Computed values

Within r2SCAN meta-GGA, FeHfSn (F$\bar{4}$3m) is found to have a density of 9.75 g/cm³, an energy above competing phases of 129 meV/atom, a cohesive energy of 4.90 eV/atom and a states at Fermi level of 0.38 per eV per atom.